Computed values

- vacant O site in amorphous InGaZnO<sub>4</sub>, mean over 5 sites with 2 In + 1 Ga + 1 Zn around the O site, Fermi level at the conduction band minimum, against ½O2: HSE (remark: a learned potential made the glass; not checked against measurements; some of its traps are shallow in r2SCAN, and may ionise in a larger cell) E^f (q = 0) 3.34 eV
- α-quartz silica (P3<sub>2</sub>21, #154), H interstitial (H<sub>i</sub>), total magnetic moment 0 μB for q = +1 and 1 μB for q = 0: r²SCAN (remark: a lower electronic state was found; one charge is never the lowest (negative U); one vibration describes it poorly; from an extrapolated curve; such barriers missed their lab check, and real ones can be far lower) classical activation energy for electron capture at charge +1, from the CC diagram 0.43 eV, non-radiative electron-capture barrier by Marcus theory, starting from charge state +1 0.31 eV, nonradiative hole capture barrier in the Marcus approximation, charge state 0 before capture 0.00 eV
- β-silicon carbide, Zn replacing Si (Zn<sub>Si</sub>), neutral defect with 2 unpaired electrons: r2SCAN + T-matrix and Boltzmann transport (remark: this method missed its lab check; leaves out scattering by the defect's spin or reorientation; may not be converged in the phonon mesh; rough, as its spin state depends on the k-points) lattice thermal conductivity κ<sub>L</sub> (300 K, 1e17 defects/cm³) 500 W/(m·K), lattice thermal conductivity (LTC) with 1 × 10^18 defects/cm^3 at T = 300 K 471 W/(m·K), 300 K lattice thermal conductivity at a defect density of 1E19 cm-3 365 W/(m·K), κ<sub>L</sub> at 300 K with 1 × 10²⁰ defects/cm³ 194 W/(m·K)
- elementary step CH<sub>3</sub>N(CH<sub>2</sub>)CH<sub>3</sub>* + * → CH<sub>3</sub>N(CH)CH<sub>3</sub>* + H* on Ru(0001): r2SCAN+rVV10//rev-vdW-DF2 (remark: the same calculation in rev-vdW-DF2 missed its lab check) activation energy from the adsorbed reactant 0.36 eV
- vacancy-compensated Co-doped Hf<sub>0.5</sub>Zr<sub>0.5</sub>O<sub>2</sub> (monoclinic, P21/c) with 9.38% Co on cation sites and 4.69% vacancies on O sites, zero pressure, one Zr<sub>15</sub>Hf<sub>14</sub>Co<sub>3</sub>O<sub>61</sub> SQS: HSE06 on r2SCAN+rVV10 geometries (remark: not checked against measurements) ΔE<sub>HOMO</sub> relative to the polar Pca2_1 phase, aligned at the anions -0.20 eV, lowest unoccupied level relative to that of the polar Pca21 phase, aligned at the anions 0.19 eV
- corundum (alumina), Si replacing Al (Si<sub>Al</sub>), charge 0, spin 1/2, about C3 symmetry, nucleus: Al with 6 O at 1.80 to 1.98 Å, 3.7 Å from the atom with the most spin, mean of 3 alike: r2SCAN on HSE06 geometries (remark: this charge is never the stable one) ²⁷Al quadrupolar coupling constant -4.44 MHz, local spin population from Voronoi analysis 0.004 electrons
- near-interface regular Hf–O bond, a-HfO<sub>2</sub> on a-In<sub>2</sub>O<sub>3</sub>, 2.0 Å into the amorphous HfO2 from interface 1, total charge 0, reaction: Hf-O + H2 → Hf-H + H-O: r²SCAN (remark: one path at one site in one model; may include a change elsewhere in the stack; not checked against measurements) energy of the initial state with respect to the neutral site plus free H<sub>2</sub> 0.73 eV, E<sub>TS</sub> − E(site⁰) − E(H<sub>2</sub>, gas) 1.56 eV, final-state energy, E<sub>FS</sub>, with the bare neutral site and H<sub>2</sub> in the gas phase as the energy zero 1.05 eV
- isolated system of one neutral scandium atom and one neutral iodine atom, unrestricted formalism, lowest electronic state obtained: scalar-relativistic r2SCAN net unpaired electron count at an internuclear distance of 1.5 Å 2, net unpaired electron count at an internuclear distance of 1.6 Å 2, net unpaired electron count at an internuclear distance of 1.8 Å 0.00, net unpaired electron count at an internuclear distance of 2 Å 0.00, net unpaired electron count at an internuclear distance of 2.2 Å 2, net unpaired electron count at an internuclear distance of 2.4 Å 2
- gas-phase reaction Al(CH2CHCH2)I2 → AlI2 + CH2CHCH2: r2SCAN+rVV10//PBE0-D3(BJ) (remark: not checked against measurements) heat of reaction, ΔH, at 298 K 236.0 kJ mol⁻¹
- a 4-atom Bi cluster on W(110), lowest form found, unreacted with the surface: RPBE (remark: the same calculation in r2SCAN+rVV10 missed its lab check; a larger cell may hold a lower, longer shape) cluster binding energy per atom vs. separated adatoms on the surface (positive = bound) -0.12 eV, E_(N−1) + E<sub>1</sub> − E<sub>N</sub> (adsorbed clusters and isolated adatom) -0.19 eV, average binding energy per atom of the supported cluster, free-atom reference (positive = bound) 3.65 eV, fragmentation energy, N → 2 + 2 atoms, both fragments adsorbed -0.23 eV
- IrF<sub>6</sub> adspecies on the Si-terminated (011) surface of IrSi (cell axes b < a < c): rev-vdW-DF2 d(F_ads–Si_surf), shortest 1.69 Å, longest Ir–F bond in the adsorbed species 2.20 Å
- organosilicate glass (SiCOH) with two methyl groups to three Si (modelled as Si27C18O45H54), one HF molecule: transition-state theory on r2SCAN+rVV10 (remark: not checked against measurements; the glass is a bond-switching model; uncertain by an order of magnitude or more; a real film may be far more permeable; in some cells what the saddle joins is unconfirmed, or a lower path may be missing, or the top is approximate, as no saddle converged, or the gas only turns or shifts at the saddle, or one of the path's saddles is unconfirmed, so the barrier may be too low) log10 permeability in mol/(m s Pa) at 200 °C (dilute-gas limit, median of 5 cells) -11.3, log10 permeability in mol/(m s Pa) at 400 °C (dilute-gas limit, median of 5 cells) -11.8
- Mo (molybdenum) (Im-3m, #229), Ni_Mo at the unstable stacking fault along the 1/2[1-11] slip path on (110): RPBE on r2SCAN geometries (remark: not checked against measurements) E<sub>seg</sub> at the site nearest the fault plane, negative for binding -0.736 eV
- CF2C(O)O adsorbed on Rh(211): rev-vdW-DF2 net adsorbate charge (Bader partitioning of the electron density) -0.85 e, adsorption-induced work function shift Δφ for a surface area of 1.07 nm² per adsorbate 0.41 eV, largest harmonic frequency of the adsorbed species 1427 1/cm
- Si(111):H (1 H per top Si), etch step (*Si)3SiH + I(g) → (*Si)3Si• + HI(g) (I• taking H), simulation cell of 1.15 nm²: HSE06-D3(BJ)//r2SCAN+rVV10 with a CCSD(T) cluster correction (remark: not checked against measurements; the product is barely a minimum; without the halogen atom's spin-orbit coupling) reaction energy from separated reactants to adsorbed products -0.05 eV
- gas-phase ion-pair formation e⁻ + GeF4(NMe3) → GeF4⁻ + NMe3⁺ + e⁻: ωB97M-V//ωB97X-D3(BJ) (remark: not checked against measurements) 0 K thermochemical limit for the reaction 7.22 eV